Simulation summary

Compound; System; Method; Remark; Result
alpha-cristobalite SiO2(101) with 4.9 surface NH2 sites/nm²; reaction N-H* + Ru(tmm)(CO)3 → N-Ru(CO)3(tmm·H)* (Ru(tmm)(CO)3 = tricarbonyl(trimethylenemethane)ruthenium), 1.63 nm² cell; rev-vdW-DF2//r2SCAN+rVV10; "r2SCAN+rVV10 missed its lab check on barriers; a lower path may exist; the slab has a lower form; the surface is metastable, as it has a lower form"; "surface reaction barrier starting from the adsorbed state 1.11 eV; energy of the transition state with respect to the separated reactants 0.64 eV"
a-HfO2 with a surface OH coverage of 6.7 per nm²; reaction Si(nPr)Cl3 → Si(nPr)Cl2* + Cl* (Si(nPr)Cl3 = trichloro(propyl)silane), 1.19 nm² cell; r2SCAN+rVV10; "this method missed its lab check on barriers; a lower path may exist; includes a rearrangement of the surface; one patch of a glass that a learned potential made; other bonds change too"; surface reaction barrier starting from the adsorbed state 0.53 eV
TiN(111), with a full layer of O in the places of the next N, and H on one O in three, carrying the product of O-H* + Ru(acac)2(CO)2 → O-Ru(acac)(CO)2* + Hacac; reaction Ru(acac)(CO)2* + H2 → RuH(CO)2* + Hacac, 1.62 nm² cell; optB88-vdW//r2SCAN+rVV10; "not checked against measurements; the precursor's own reaction is doubtful"; "surface reaction barrier starting from the adsorbed state 1.15 eV; energy of the transition state with respect to the separated reactants 1.09 eV; reaction energy with the products still adsorbed, referenced to the separated reactants 0.61 eV; reaction energy from the separated reactants to the separated products 0.89 eV; ΔE_des (gaseous product) 0.27 eV"
amorphous WO3 with 4.1 OH per nm² (a model of tungsten's native oxide); "reaction C4H10O3P* + H2 → BuPO3H2 + H* at a full inhibitor layer of butylphosphonic acid (bound by BuPO3H2 + OH* → PC4H10O3* + H2O; 1.4 per nm²), 1.46 nm² cell"; r2SCAN+rVV10; "this method missed its lab check on layers' densities and losses; a lower path may exist; one patch of a glass that a learned potential made"; "surface reaction barrier starting from the adsorbed state 2.20 eV; energy of the transition state with respect to the separated reactants 2.11 eV"
clean Co(0001); reaction Ru(EtCp)(dmpd) → Ru(EtCp)* + dmpd* (Ru(EtCp)(dmpd) = (2,4-dimethylpentadienyl)(ethylcyclopentadienyl)ruthenium), 0.84 nm² cell; optB88-vdW//r2SCAN+rVV10; "r2SCAN+rVV10 missed its lab check on barriers; a lower, reacted state exists; crowded by its periodic images"; surface reaction barrier starting from the adsorbed state 0.56 eV
clean Ru(0001); "reaction CH3O3S* + H2O → MeSO3H + OH* at a full inhibitor layer of methanesulfonic acid (bound by MeSO3H → CH3SO3* + ½ H2; 5.7 per nm²), 1.57 nm² cell"; optB88-vdW//r2SCAN+rVV10; "r2SCAN+rVV10 missed its lab check on layers' densities and losses; the reference surface relaxed to a lower form; the top comes before the co-reactant splits"; "surface reaction barrier starting from the adsorbed state 2.51 eV; energy of the transition state with respect to the separated reactants 2.00 eV"
Si0.5Ge0.5(100)-(2×1), with one H on each dimer atom; reaction Ge-H* + MoCl5 → Ge-Cl* + MoHCl4, 1.22 nm² cell; r2SCAN+rVV10; "this method missed its lab check on barriers; one random arrangement of the alloy"; "surface reaction barrier starting from the adsorbed state 0.63 eV; energy of the transition state with respect to the separated reactants -0.20 eV"
H/Si(110) (1 H on each first-layer Si); reaction Si3H8 → SiH2(SiH3)* + SiH3* (opening one of the surface's Si-Si bonds), 1.25 nm² cell; optB88-vdW//r2SCAN+rVV10; r2SCAN+rVV10 missed its lab check on barriers; "surface reaction barrier starting from the adsorbed state 2.97 eV; energy of the transition state with respect to the separated reactants 2.48 eV"
clean W(110); "reaction C4H9S* → C4H8 + SH* at a full inhibitor layer of butanethiol (bound by BuSH → C4H9S* + ½ H2; 6.1 per nm²), 1.48 nm² cell"; rev-vdW-DF2//r2SCAN+rVV10; r2SCAN+rVV10 missed its lab check on layers' densities and losses; "energy barrier to reaction 1.75 eV; largest barrier from any local minimum along the path 2.02 eV; reaction energy with products adsorbed 1.55 eV; E_rxn, separated final state 1.91 eV; ΔE_des (gaseous product) 0.36 eV"
Si3N4 (amorphous, 4.3 F and 4.3 NH per nm² of surface); reaction N-H* + Ru(PhEt)(Et-chd) → N-Ru(PhEt)(Et-chd·H)* (Ru(PhEt)(Et-chd) = (1-ethyl-1,4-cyclohexadiene)(ethylbenzene)ruthenium), 1.16 nm² cell; r2SCAN+rVV10; "this method missed its lab check on barriers; a lower path may exist; crowded by its periodic images; its edge-sharing tetrahedra may be unusually reactive; one patch of a glass that a learned potential made; the saddle may be that of another motion; the slab has a lower form"; surface reaction barrier starting from the adsorbed state 1.70 eV
bare Cu(111); reaction Ir(MeCp)(chd) → Ir(MeCp)* + chd* (Ir(MeCp)(chd) = (1,3-cyclohexadiene)(methylcyclopentadienyl)iridium), 0.88 nm² cell; r2SCAN+rVV10; this method missed its lab check on barriers; "surface reaction barrier starting from the adsorbed state 0.99 eV; energy of the transition state with respect to the separated reactants 0.08 eV"
amorphous Al2O3 carrying chemisorbed O-Co(C5H5)* (from CoCp2 + O-H*, CpH eliminated), 7.2 OH per nm²; reaction Co(C5H5)* + H2 → CoH(C5H5)* + H* (with that H on an atom that held the fragment), 1.11 nm² cell; optB88-vdW//r2SCAN+rVV10; "not checked against measurements; includes a rearrangement of the surface; one patch of a glass that a learned potential made; the precursor's own reaction is doubtful; the reference surface isn't in its lowest form; the slab has a lower form"; surface reaction barrier starting from the adsorbed state 0.40 eV
bare NiSi(010), in the setting Pnma, whose b is the shortest axis; "reaction Hf(NMe2)4 → Hf(NMe2)3* + NMe2* (with further changes of bonds; Hf(NMe2)4 = tetrakis(dimethylamido)hafnium), 1.13 nm² cell"; optB88-vdW//r2SCAN+rVV10; "r2SCAN+rVV10 missed its lab check on barriers; a lower path may exist; crowded by its periodic images; other bonds change too; the slab has a lower form"; "surface reaction barrier starting from the adsorbed state 1.14 eV; energy of the transition state with respect to the separated reactants -2.00 eV"
amorphous MoO3 with 4.1 OH per nm² (a model of molybdenum's native oxide), carrying the product of O-H* + Ru(EtCp)(dmpd) → O-Ru(EtCp)* + Hdmpd; reaction Ru(EtCp)* + H2 → RuH* + EtCpH, 1.46 nm² cell; rev-vdW-DF2//r2SCAN+rVV10; "not checked against measurements; from a constrained structure, not a true saddle; one patch of a glass that a learned potential made; the precursor's own reaction is doubtful"; "surface reaction barrier starting from the adsorbed state 0.93 eV; energy of the transition state with respect to the separated reactants 0.83 eV"
disordered RuO2 adlayer on Ru(0001) with surface OH coverage of 3.8 per nm² (model of native RuOx on Ru); "reaction C6H6N* + H2 → aniline + H* at a full inhibitor layer of aniline (bound by aniline + OH* → C6H6N* + H2O; 3.8 per nm²), 1.57 nm² cell"; optB88-vdW//r2SCAN+rVV10; "r2SCAN+rVV10 missed its lab check on layers' densities and losses; its electronic state is in doubt; one patch of a glass that a learned potential made"; "surface reaction barrier starting from the adsorbed state 0.59 eV; energy of the transition state with respect to the separated reactants 0.51 eV; reaction energy with the products still adsorbed, referenced to the separated reactants -1.12 eV; reaction energy from the separated reactants to the separated products 0.92 eV; ΔE_des (gaseous product) 2.04 eV"
a-InGaZnO4 with a surface OH coverage of 6.9 per nm²; "reaction Hf(MeCp)2Me(OMe) → Hf(MeCp)2(OMe)* + Me* (with one of the surface's OH pulled off it and onto the Hf in the product's settled form, so that the unit has no bond to the surface; Hf(MeCp)2Me(OMe) = methoxo(methyl)bis(methylcyclopentadienyl)hafnium), 1.16 nm² cell"; rev-vdW-DF2//r2SCAN+rVV10; "r2SCAN+rVV10 missed its lab check on barriers; one patch of a glass that a learned potential made; the slab has a lower form"; "surface reaction barrier starting from the adsorbed state 0.66 eV; energy of the transition state with respect to the separated reactants -0.70 eV"
bare tetragonal W2N(001), of the β-Mo2N type; reaction MoCl5 → MoCl3* + Cl* + Cl* (in which further bonds part too), 1.46 nm² cell; RPBE//r2SCAN+rVV10; "r2SCAN+rVV10 missed its lab check on barriers; its electronic state is in doubt; the slab has a lower form"; "surface reaction barrier starting from the adsorbed state 0.44 eV; energy of the transition state with respect to the separated reactants -4.72 eV"
clean Pt(111); reaction Hf(MeCp)2Me(OMe) → Hf(MeCp)2(OMe)* + Me* (Hf(MeCp)2Me(OMe) = methoxo(methyl)bis(methylcyclopentadienyl)hafnium), 1.07 nm² cell; optB88-vdW//r2SCAN+rVV10; "r2SCAN+rVV10 missed its lab check on barriers; a higher saddle may lie on the way; an approximate top, which may be no true saddle; its electronic state is in doubt; the saddle may be that of another motion"; "surface reaction barrier starting from the adsorbed state 0.26 eV; energy of the transition state with respect to the separated reactants -1.64 eV"
dimerized Ge(100)-(2×1) surface saturated with one H atom per dimer atom; reaction Ge-H* + HfCl4 → Ge-HfCl3* + HCl, 1.28 nm² cell; HSE06-D3(BJ)//r2SCAN+rVV10; r2SCAN+rVV10 missed its lab check on barriers; "surface reaction barrier starting from the adsorbed state 1.47 eV; energy of the transition state with respect to the separated reactants 0.68 eV"